Computed values

crystal; system; theory; remark; isotropic part of the ⁷⁵As hyperfine interaction [MHz]; ⁷⁵As anisotropic hyperfine constant b (A∥ = a + 2b) [MHz]
zinc blende GaAs; complex of a vacant arsenic site and silicon replacing gallium, charge +1, spin 1/2, about Cs symmetry, nucleus: As with 1 Si at 2.39 Å and 3 Ga at 2.49 Å, 2.39 Å from the atom with the most spin; DD-PBE0 on HSE06 geometries; "this charge is never the stable one; the isotropic part lacks core polarization"; 36.7; 16.6
4H-SiC; complex of vanadium replacing silicon and arsenic replacing silicon, 4H polytype, charge 0, spin 1, on the hexagonal site of Si and the quasi-cubic site of Si, about Cs symmetry, nucleus: As with 4 C at 1.89 to 1.94 Å, part of the defect, 3.17 Å from the atom with the most spin; HSE06; "the isotropic part lacks core polarization; in a test radical the isotropic part was over 25% off the all-electron value"; 63.5; 2.31